{"compound": "CuGeF6", "space_group": "P-1", "system": "temperature: 300 K", "method": "r2SCAN", "cubic-to-harmonic force ratio in percent at classical thermal displacements": 17, "percentage share of four-phonon interactions in the scattering of heat-conducting phonons": 12, "wave-like tunneling share of κL in percent": 7}
{"compound": "PtSnSe4", "space_group": "P2/m", "system": "temperature: 600 K", "method": "r2SCAN+rVV10", "cubic-to-harmonic force ratio in percent at classical thermal displacements": 21, "percentage share of four-phonon interactions in the scattering of heat-conducting phonons": 8, "wave-like tunneling share of κL in percent": 1}